Q: What does PBE+D3(BJ) give for a C atom occupying a N lattice site (CN) in wurtzite AlN [P6$_3$mc] (1 out of 18) (remark: doubtful: it includes the strain energy of another functional's geometry)?
A: The substitution energy is 5.09 eV.

Task: estimate the DFT-PBEsol result for the (100) surface plane of Ga$_4$AlN$_5$ (gallium aluminum nitride) [I$\bar{4}$] (3.5 Å thick film).
Answer: surface energy per unit area 2.77 J/m²

Task: estimate the AM05 result for TiVGeSi$_3$ [C2].
Answer: calculated E$_g$ 0.00 eV

Q: What does DFT-PBE give for the (10-10) surface of wurtzite InP [P63mc] (14.4 Å film)?
A: The surface energy per unit area is 0.52 J/m².
Experimentally, InP (F-43m) has a surface energy of 0.86 J/m² ((110) face, fracture surface energy).

Q: What does PBE+D3(BJ) give for an atomically thin sheet of Hf$_2$ZrS$_6$ (hafnium zirconium sulfide) [R$\bar{3}$] (1 monolayer)?
A: The mean nearest-neighbour distance is 2.548 angstrom, the distance between the outermost atomic planes is 2.917 angstrom and the a-axis lattice constant is 6.280 angstrom.

Q: What does PBE+D3(BJ) give for a sheet of WTeSe [C2/m] (2 layers)?
A: The IP is 4.71 eV.

Task: estimate the rev-vdW-DF2 result for an atomically thin sheet of GeSb$_2$Te$_4$ [R3m] (1 monolayer).
Answer: mean nearest-neighbour distance 2.981 angstrom, distance between the outermost atomic planes 11.15 angstrom and a-axis lattice constant 4.238 angstrom

Q: What does rev-vdW-DF2 give for an atomically thin sheet of SnSSe [P6$_3$mc] (2L) (remark: doubtful)?
A: The electron affinity is 5.82 eV.

Task: estimate the WC result for intermetallic MgLaGa [P$\bar{6}$2m].
Answer: electronic DOS in a window of about ±0.4 eV centered on the Fermi energy 0.548 states/eV per atom

Q: What does DFT (LDA) give for the (11$\bar{2}$0) surface plane of SrPtAs (strontium platinum arsenide) [P6$_3$/mmc] (4.2 Å thick film)?
A: The surface energy per unit area is 0.98 J/m².

Task: estimate the DFT-PBEsol result for Si substituting for Sb (next to 2 S, 2 Se and 1 Te) in AsSb3STe2Se3 [Cm] (1 in 9).
Answer: a-axis lattice constant 14.14 angstrom, cell parameter along the b axis 3.926 angstrom, unit-cell edge length c 9.706 angstrom, average of the 5 shortest interatomic distances from the doping site 2.705 angstrom and volume change per atom -2.159 %

Task: estimate the DFT-PBE result for a neutral Si vacancy (site 1 of 3) in GeSi3C3Sn [P3m1] (32-atom cell).
Answer: electronic DOS in a window of about ±0.4 eV centered on the Fermi energy 0.169 states/eV per atom

Task: estimate the DFT-PBE result for a C atom occupying a N lattice site (CN) in hexagonal InN (5.56% C doping) (remark: doubtful).
Answer: total spin moment per cell 0.260 μB and largest atomic spin magnetic moment 0.047 μB

Q: What does DFT-PBEsol give for a ScAlPAs(100) slab [Pmn2$_1$] (8.2 Å thick film) (remark: doubtful: the cells may differ in a second way, such as a distortion that only some of them made, so their differences needn't come from the stated change)?
A: The electron affinity is 3.98 eV.

Q: What does DFT-r2SCAN give for Hf6TaWC8 [I4/mmm]?
A: The V/N is 12.0 Å3/atom.

Q: What does SevenNet-0 (machine-learned potential) give for TaN (tantalum nitride) [P6$_3$/mmc]?
A: The E$_f$ is -0.97 eV/atom.
As measured, TaN (phase not stated) has a formation enthalpy of -252 kJ/mol, or -1.31 eV/atom (298 K).